First-principles data

When the ligand transfer F* + In(CH3)3 → CH3* + InF(CH3)2, which hands CH3 to a top Si atom (originally bonded to 3 N and 1 F) on F/NH-terminated β-Si$_3$N$_4$(0001) (6.0 F/nm², 6.0 NH/nm²) (1.50 nm² supercell) is calculated with ωB97M-V//r2SCAN+rVV10 with a CCSD(T) cluster correction (remark: not checked against measurements), the adsorption energy before reaction (negative if bound) is -0.59 eV, the reaction energy (from the separated reactants to the separated products) is 0.48 eV, the reaction energy (from the separated reactants to the adsorbed products, before desorption) is -0.30 eV and the desorption energy of the gaseous product is 0.78 eV.
We ran ωB97M-V//r2SCAN+rVV10 on the reaction Cr(CO)6 → Cr(CO)5* + CO (neutral ligand's displacement) on α-cristobalite SiO2(101) with 4.9 single silanols per nm² (1.63 nm² cell) (remark: not checked against measurements) and found that its adsorption energy before reaction (negative if bound) is -0.55 eV, its reaction energy (from the separated reactants to the separated products) is 0.50 eV, its reaction energy (from the separated reactants to the separated products, at the best site found) is 0.46 eV, its reaction energy (from the separated reactants to the adsorbed products, before desorption) is 0.33 eV and its desorption energy of the gaseous product is 0.17 eV.